First-principles data

CsCuO2F4 (C2/m) / r2SCAN+rVV10 / magnetic moment: 0.00 μB/atom
orthorhombic B2TaW (Amm2, no. 38) / r²SCAN / magnetic moment: 0.00 μB/atom
monoclinic GaIn4P5 (C2, no. 5) / HSE06 / magnetic moment: 0.00 μB/atom
rhombohedral Fr2Rb2Se (R-3m, no. 166) / GGA-PBEsol / magnetic moment: 0.00 μB/atom
orthorhombic Be2Te3Zn (Cmc21, no. 36) / r²SCAN / magnetic moment: 0.00 μB/atom
monoclinic Nb2S9Ti (P21/m, no. 11) / vdW-DF-cx / magnetic moment: 0.00 μB/atom
LaBiO2Se (Cmcm) / r²SCAN / magnetic moment: 0.00 μB/atom
orthorhombic Co2Ge2H3La3O (Imm2, no. 44) / r²SCAN / magnetic moment: 0.00 μB/atom
ZnSi3As2 (P-3m1) / r2SCAN+rVV10 / magnetic moment: 0.00 μB/atom
PdO2 (Pnnm) / r²SCAN / magnetic moment: 0.00 μB/atom
TlPb6MnFeSi6O21 (R-3) / r²SCAN / magnetic moment: 0.00 μB/atom
rhombohedral In3O6Sn (R3, no. 146) / r²SCAN / magnetic moment: 0.00 μB/atom
Sc4Rh3Ir (I4/mmm) / r²SCAN / magnetic moment: 0.00 μB/atom
trigonal HLiSe (P-3m1, no. 164) / r2SCAN+rVV10 / magnetic moment: 0.00 μB/atom
monoclinic Hg2O (Cm, no. 8) / r2SCAN+D4 / magnetic moment: 0.00 μB/atom
tetragonal H8Li2Mg7Te4 (I-4, no. 82) / r²SCAN / magnetic moment: 0.00 μB/atom
hexagonal DyMnO3 (P63cm, no. 185) / r2SCAN+U (remark: 4f moments left out; the magnetic order is undecided) / magnetic moment: 0.27 μB/atom
monoclinic BaIr2Rh2Si4 (C2/m, no. 12) / SCAN / magnetic moment: 0.00 μB/atom
gamma'-CMo / r²SCAN / magnetic moment: 0.00 μB/atom
monoclinic Al2O7Si2 (C2/c, no. 15) / HSE06 / magnetic moment: 0.00 μB/atom
orthorhombic GaNbSi (Cmcm, no. 63) / r2SCAN+D4 / magnetic moment: 0.00 μB/atom
InSb-IV (Cmcm, no. 63) / r2SCAN+rVV10 / magnetic moment: 0.00 μB/atom
AlGdO3 perovskite / r²SCAN / magnetic moment: 0.00 μB/atom
defect chalcopyrite Al2CdTe4 (I-4, no. 82) / r2SCAN+rVV10 / magnetic moment: 0.00 μB/atom